Calculated properties

HSE06 hybrid DFT gives a Sb atom occupying a Hg lattice site (Sb_Hg) in HgAg2SiS4 [#121] (1 in 4) a calculated gap between the highest occupied and lowest unoccupied levels of 0.000 eV.
r2SCAN meta-GGA predicts that a (010)-oriented Ga2Ca3Ge2 surface [#71] (11.1 Å film) has a density of electronic states g(E) within roughly 0.2 eV on either side of the Fermi level of 0.373 states/eV per atom.
MACE-MPA-0 (machine-learned potential) predicts that a (11-20)-oriented Al4Ni2RhIr surface [#166] (4.2 Å film) has a surface energy of 1.65 J m⁻².
MACE-MPA-0 (machine-learned potential) predicts that a (001)-oriented gamma-FeLiO2 surface (4.1 Å film) has a surface energy of 0.79 J m⁻².
DFT (PBEsol) predicts that a neutral Ag-on-Pd antisite (next to 2 Ag and 10 Pd) in Pd7Ag [Fm-3m] (32-atom cell) has a density of electronic states g(E) within roughly 0.4 eV on either side of the Fermi level of 1.324 states/eV per atom.
PET-MAD-S 1.6 (machine-learned potential) gives a neutral Cu antisite on the Ag site (Cu_Ag) (5-fold site) in Sn4CuAg3La2 [#115] (30-atom cell, from the pure elements) a formation energy E_f of -0.27 eV.
SevenNet-l3i5 (machine-learned potential) gives NbIr5Ga4 [P4/mmm] a bulk elastic modulus of 231 GPa.
TM gives a Cd atom occupying a Ga lattice site (Cd_Ga) in GaCu2AuTe4 [#121] (1 in 4) (remark: doubtful: it includes the strain energy of another functional's geometry) a substitutional energy of 0.62 eV.
BLYP gives Sn substituting for Bi in AuInBi [C2/m] (1 in 8) a density of electronic states g(E) within roughly 0.4 eV on either side of the Fermi level of 0.390 states/eV per atom.
DFT-LDA gives a (001)-oriented HgNa surface [#63] (5.1 Å film) a calculated band-gap energy of 0.00 eV.
HSE06 hybrid DFT predicts that the (110) surface of Rh2NiGa3 [P4/mmm] (8.5 Å film) has a calculated band-gap energy of 0.00 eV.
HSE06 hybrid DFT gives Zn substituting for Ag (site 1 of 2) in Ag2SiS3 [Cc] (1 in 12) a calculated largest gap near EF of 1.138 eV, a calculated gap between the highest occupied and lowest unoccupied levels of 0.748 eV, a total spin moment per cell of 0.997 μ_B and a max. atomic spin moment ms of 0.217 μ_B.
r²SCAN+rVV10 predicts that a Cr atom occupying an In lattice site (Cr_In) in chalcopyrite InAgS2 (1 in 10) has a total spin moment per cell of 3 μ_B and a max. atomic spin moment ms of 2.885 μ_B.
r²SCAN+SOC predicts that neutral interstitial Mg (Mg_i) in BiRhMg2O6 [#146] (40-atom cell, from the pure elements) (remark: doubtful: it includes the strain energy of another functional's geometry) has a formation energy E_f of -3.10 eV.
r2SCAN meta-GGA gives an Ag atom occupying a Ru lattice site (Ag_Ru) (14-fold site) in Ru6GeSi5 [#47] (1 in 12) a lattice constant a of 2.944 Å, a b lattice parameter of 5.902 Å, a c-axis lattice parameter of 8.877 Å, an average distance from the impurity site to the 14 nearest atoms of 2.776 Å and a relative variation of the volume per atom of 2.288 %.
HSE06+D3(BJ) gives a Se atom occupying a S lattice site (Se_S) (site 2 of 8) in SnTi2ZrS8 [#156] (1 in 24) (remark: doubtful: it includes the strain energy of another functional's geometry) a substitutional energy of 0.58 eV.
MGGAC predicts that a S atom occupying a N lattice site (S_N) in GaInHf4N2 [#187] (1 in 8) has a density of electronic states g(E) within roughly 0.4 eV on either side of the Fermi level of 0.321 states/eV per atom.
HSEsol gives a (010)-oriented Al2InP2As surface [#8] (8.0 Å film) a calculated band-gap energy of 2.05 eV.
r2SCAN meta-GGA gives a N atom occupying an O lattice site (N_O) (4-fold site) in Ni3O8 [#148] (1 in 24) (remark: not the ground state) a substitutional energy of 1.14 eV.
DFT (PBEsol) gives Zn2AuMg [#139] (remark: without LO-TO splitting) a highest phonon wavenumber at q = 0 (without LO–TO splitting) of 267 1/cm.
r2SCAN meta-GGA predicts that a (11-20)-oriented ZnBaGe surface [#194] (8.8 Å film) has a mean nearest-neighbor separation of 2.720 Å, an extent of the slab's atomic coordinates along the surface normal of 6.938 Å and a shortest interatomic distance of 2.388 Å.
DFT (PBEsol) gives GaAlZr10Hf2Sb4 [#44] a ΔHf of -0.65 eV/atom.
LAK predicts that a (100)-oriented MgSO4 surface [#141] (9.9 Å film) has an IP of 8.28 eV.
r2SCAN meta-GGA predicts that neutral interstitial Hg (Hg_i) in ZnHg3CdS5 [#8] (30-atom cell) has a largest host-atom relaxation distance of 1.393 Å.